Simulation summary

CaVB<sub>4</sub>(11-20) surface [P6/mmm], 7.6 Å film / r²SCAN / average nearest-neighbour interatomic distance 1.990 Å / slab thickness between the outermost nuclei 7.190 Å / shortest interatomic distance d<sub>min</sub> 1.683 Å
HfTiN2 [R3m], neutral B interstitial, 28-atom cell, from the pure elements / PBEsol / ΔE<sub>f</sub> 1.53 eV
LaAg<sub>8</sub>Te<sub>6</sub>(10-11) surface [R-3], 12.6 Å film / r²SCAN / density of states within about 0.2 eV of the Fermi energy 0.371 states/eV per atom
CaZn<sub>4</sub>Si<sub>3</sub> [P4/mmm] / r²SCAN / density of states within about 0.4 eV of the Fermi energy 0.182 states/eV per atom